Calculated properties

[DFT (r2SCAN)] Pd5CoMg2B2 (space group P4/mbm): theoretical density = 8.24 g/cm^3, cohesive energy per atom = 4.45 eV per atom, density of states at the Fermi level = 0.365 per eV per atom